DFT results

c-BN, Cu-for-B substitution, charge -1, spin 1/2, about Cs symmetry, nucleus: N with 3 B at 1.49 to 1.51 Å and 1 Cu at 1.82 Å, 1.82 Å from the atom with the most spin
functional: HSE06
nitrogen-14 hyperfine interaction tensor eigenvalue closest to zero: 0.56 MHz
¹⁴N A-tensor eigenvalue of intermediate magnitude: 0.73 MHz
largest-magnitude principal value of the ¹⁴N hyperfine tensor: 12.5 MHz
part of the ¹⁴N hyperfine constant a_iso due to core-electron spin polarization: -3.40 MHz

wurtzite GaN (space group P63mc), Al on Ga's site next to F on N's site, charge +1, spin 1/2, about Cs symmetry, nucleus: N with 4 Ga at 1.94 Å, 1.94 Å from the atom with the most spin
functional: HSE06
remark: this charge is never the stable one
nitrogen-14 hyperfine interaction tensor eigenvalue closest to zero: 28.2 MHz
¹⁴N A-tensor eigenvalue of intermediate magnitude: 28.5 MHz
largest-magnitude principal value of the ¹⁴N hyperfine tensor: 39.1 MHz
part of the ¹⁴N hyperfine constant a_iso due to core-electron spin polarization: -3.04 MHz

wurtzite AlN, vacancy–Zn defect pair (Vac_Al–Zn_Al), charge -1, spin 3/2, about Cs symmetry, nucleus: N with 3 Al at 1.84 Å, 3.24 Å from the atom with the most spin
functional: HSE06
nitrogen-14 hyperfine interaction tensor eigenvalue closest to zero: 3.89 MHz
¹⁴N A-tensor eigenvalue of intermediate magnitude: 3.97 MHz
largest-magnitude principal value of the ¹⁴N hyperfine tensor: 19.7 MHz
part of the ¹⁴N hyperfine constant a_iso due to core-electron spin polarization: -5.46 MHz